Computed values

formula & space group & case & functional & direction-independent on-site spring constant k of germanium [eV/Å²] \\
\hline
zinc blende SeZn & F$\bar{4}$3m, No. 216 & germanium replacing zinc, charge +2 & HSE06 & 12.9 \\